First-principles data

baddeleyite (ZrO2), Ta–La defect pair (Ta_Zr–La_Zr), charge +1, spin 1/2, about C1 symmetry, nucleus: Zr with 7 O at 2.01 to 2.38 Å, 2.22 Å from the atom with the most spin / DD-PBE0 on HSE06 geometries (remark: a lower, rearranged state exists) / atomic spin population (Voronoi partitioning) 0.000 electrons
diamond cubic Si [No. 227], Cu–Ge defect pair (Cu_i–Ge_Si), charge 0, spin 1/2, about C2v symmetry, nucleus: Si with 4 Si at 2.36 Å, 4.71 Å from the atom with the most spin, mean of 2 alike / DFT-HSE06 (remark: probably depends on the cell's size) / atomic spin population (Voronoi partitioning) 0.004 electrons / s contribution to the site's PAW-sphere spin magnetisation 0.003 electrons
ZrSiO4 [I41/amd], vacancy of O next to interstitial H, charge 0, spin 1/2, about Cs symmetry, nucleus: Si with 1 H at 1.47 Å and 3 O at 1.61 to 1.62 Å, 3.2 Å from the atom with the most spin / DFT-HSE06 (remark: this charge is never the stable one) / atomic spin population (Voronoi partitioning) 0.039 electrons / s contribution to the site's PAW-sphere spin magnetisation 0.024 electrons / net p-electron spin within the atom's projector augmented-wave sphere 0.015 electrons / Nd↑ − Nd↓ in the atom's PAW sphere 0.008 electrons
rutile SnO2, Sn-site Mo (Mo_Sn), charge +1, spin 1/2, about D2h symmetry, nucleus: Mo with 6 O at 1.94 to 1.99 Å, part of the defect and with the most spin / r2SCAN on HSE06 geometries / atomic spin population (Voronoi partitioning) 0.814 electrons
monoclinic HfO2, S–Nb defect pair (S_O–Nb_Hf), charge 0, spin 1/2, on the O site with 3 Hf at a mean 2.08 Å, about C1 symmetry, nucleus: Hf with 7 O at 2.04 to 2.23 Å, 3.49 Å from the atom with the most spin / r2SCAN on HSE06 geometries / atomic spin population (Voronoi partitioning) 0.005 electrons
alpha-quartz SiO2, Si-site Tc (Tc_Si), charge 0, spin 1/2, about C2 symmetry, nucleus: Si with 4 O at 1.61 to 1.62 Å, 3.16 Å from the atom with the most spin, mean of 2 alike / DFT-HSE06 (remark: the ground state is unsure) / atomic spin population (Voronoi partitioning) 0.005 electrons / s contribution to the site's PAW-sphere spin magnetisation 0.002 electrons / net p-electron spin within the atom's projector augmented-wave sphere 0.003 electrons / Nd↑ − Nd↓ in the atom's PAW sphere 0.001 electrons
bixbyite Y2O3, vacancy–Ge defect pair (V_Y–Ge_Y), charge -1, spin 1/2, on the Y site with 6 O at a mean 2.28 Å and the Y site with 6 O at a mean 2.28 Å, about C1 symmetry, nucleus: Y with 6 O at 2.20 to 2.50 Å, 2.22 Å from the atom with the most spin / r2SCAN on HSE06 geometries (remark: this charge is never the stable one) / atomic spin population (Voronoi partitioning) -0.009 electrons
ordered Hf0.5Zr0.5O2 [No. 7], Hf-site Sc (Sc_Hf), polar orthorhombic phase, Hf and Zr in alternate (001) planes, charge +1, spin 1, about C1 symmetry, nucleus: Hf with 7 O at 2.02 to 2.25 Å, 2.25 Å from the atom with the most spin / PBEsol on HSE06 geometries (remark: a lower, rearranged state exists) / atomic spin population (Voronoi partitioning) -0.010 electrons
4H-SiC, Cl–B defect pair (Cl_C–B_Si), 4H polytype, charge +1, spin 1/2, on the hexagonal site of C and the quasi-cubic site of Si, about C1 symmetry, nucleus: Si with 4 C at 1.89 to 1.90 Å and 1 Si at 2.64 Å, 2.64 Å from the atom with the most spin / r2SCAN on HSE06 geometries / atomic spin population (Voronoi partitioning) 0.051 electrons
corundum (Al2O3), Co interstitial defect (Co_i), charge 0, spin 1/2, about C1 symmetry, nucleus: Co with 4 O at 1.91 to 2.24 Å and 1 Al at 2.07 Å, part of the defect and with the most spin / DD-PBE0 on HSE06 geometries (remark: this charge is never the stable one) / atomic spin population (Voronoi partitioning) 1.163 electrons
wurtzite AlN [No. 186], Ti–S defect pair (Ti_Al–S_N), charge 0, spin 1, about C3v symmetry, nucleus: Ti with 4 N at 2.04 to 2.42 Å and 1 S at 2.35 Å, part of the defect and with the most spin / DFT-HSE06 / atomic spin population (Voronoi partitioning) 1.484 electrons / s contribution to the site's PAW-sphere spin magnetisation 0.011 electrons / net p-electron spin within the atom's projector augmented-wave sphere 0.011 electrons / Nd↑ − Nd↓ in the atom's PAW sphere 1.347 electrons
hexagonal La2O3 [No. 164], N–F defect pair (N_O–F_O), charge -1, spin 1/2, on the O site with 6 La at a mean 2.73 Å and the O site with 4 La at a mean 2.39 Å, about Cs symmetry, nucleus: F with 6 La at 2.73 to 2.87 Å and 5 O at 3.02 to 3.10 Å, part of the defect, 5.04 Å from the atom with the most spin / PBEsol on HSE06 geometries (remark: this charge is never the stable one; the defect's images may have set the spin's place) / atomic spin population (Voronoi partitioning) 0.014 electrons
tetragonal HfSiO4 [No. 141], P–La defect pair (P_Si–La_Hf), charge +1, spin 1/2, about C2v symmetry, nucleus: Hf with 8 O at 2.08 to 2.34 Å, 2.15 Å from the atom with the most spin, mean of 2 alike / DD-PBE0 on HSE06 geometries / atomic spin population (Voronoi partitioning) -0.010 electrons
cubic GaP, Ga-site Ta (Ta_Ga), charge 0, spin 1, about Td symmetry, nucleus: P with 4 Ga at 2.35 to 2.36 Å, 5.96 Å from the atom with the most spin, mean of 12 alike / DFT-HSE06 / atomic spin population (Voronoi partitioning) 0.005 electrons / net p-electron spin within the atom's projector augmented-wave sphere 0.002 electrons
zinc-blende SiGe [F-43m], Sn on Ge's site next to a vacancy of Si, an ordered alloy, charge -1, spin 1/2, about Cs symmetry, nucleus: Ge with 3 Si at 2.39 to 2.45 Å and 1 Sn at 3.02 Å, with the most spin, mean of 2 alike / PBEsol on HSE06 geometries (remark: sensitive to the k-mesh) / atomic spin population (Voronoi partitioning) 0.117 electrons
beta-Ga2O3 [No. 12], Zn–Ge defect pair (Zn_Ga–Ge_Ga), charge +1, spin 1/2, on the Ga site with 4 O at a mean 1.84 Å and the Ga site with 4 O at a mean 1.84 Å, about C1 symmetry, nucleus: Ga with 4 O at 1.82 to 1.87 Å, 3.23 Å from the atom with the most spin / DFT-HSE06 / atomic spin population (Voronoi partitioning) -0.003 electrons / s contribution to the site's PAW-sphere spin magnetisation -0.001 electrons / net p-electron spin within the atom's projector augmented-wave sphere -0.003 electrons / Nd↑ − Nd↓ in the atom's PAW sphere 0.001 electrons